| crystal | case | functional | remark | valence band maximum below the vacuum level [eV] |
|---|---|---|---|---|
| Bi3GaSe3Te3 | 2D form, at the lattice parameters of Bi3SbSe3Te3 | LDA | - | 5.73 |
| WMoS2Se2 | 2D form, biaxial in-plane strain ε = +0.75% | PBE | - | 5.51 |
| WMoSe4 | 2D form, biaxial in-plane strain ε = +2% | r2SCAN | - | 5.54 |
| Zr2SSe3 | 2D form | PW91 | - | 6.44 |
| HfPtS4 | sheet, +1.5% biaxial strain in its plane | PBE | - | 6.10 |
| SnCdBi4Te8 | 2D form | r2SCAN | doubtful | 5.52 |
| BiSbTe3 | sheet, +3.2% biaxial strain in its plane | PBE+rVV10L | - | 5.27 |
| BiIn3Se2Te4 | sheet | LDA | doubtful | 5.65 |
| ZrAsBr | sheet, +1.2% uniaxial strain in its plane, at right angles to a shortest lattice vector | PBEsol | doubtful | 5.19 |
| Ga4Te2SeS | sheet, -2% uniaxial strain along a shortest lattice vector | HSE06@PBE | doubtful | 5.72 |
| SnSb2Te4 | sheet, +0.8% biaxial strain in its plane | HSE06 | doubtful: the step to a band edge, which was taken from another method's bands, may not hold here | 5.29 |
| Sn3S4Se2 | 2D form | HSE06@PBE | doubtful | 6.59 |
| WMoTe4 | sheet | HSE06 | - | 5.10 |
| ZrPI | 2D form | r2SCAN | doubtful | 6.86 |
| PbHgSe2 | 2D form, biaxial in-plane strain ε = +0.75% | PBEsol | doubtful | 5.86 |
| Sb4Ga2Se6Te3 | 2D form, biaxial in-plane strain ε = +4% | PBE | doubtful | 5.01 |
| Sb2Se2Te | 2D form, uniaxially strained in-plane by +2.25%, normal to a shortest lattice vector, remaining dimensions unchanged | PBE | - | 5.56 |
| Sn2Ge2SeTe3 | 2D form, biaxial in-plane strain ε = +1.6% | LDA | doubtful | 4.39 |
| SnSiS2Se2 | 2D form, biaxial in-plane strain ε = +6% | HSE06@PBE | doubtful | 7.07 |
| Mo2SeS3 | sheet, -1.2% uniaxial strain along a shortest lattice vector | HSE06@PBE | doubtful | 5.64 |
| WMoO6 | 2D form, biaxial in-plane strain ε = +1.6% | PBE | doubtful | 8.22 |
| In2SeS | 2D form | HSE03 | doubtful | 6.64 |
| Ge2Sc2S5 | 2D form | WC | - | 6.07 |
| MoS3 | sheet, -0.75% uniaxial strain along a shortest lattice vector | PBE | doubtful: the cells may differ in a second way, such as a distortion that only some of them made, so their differences needn't come from the stated change | 6.56 |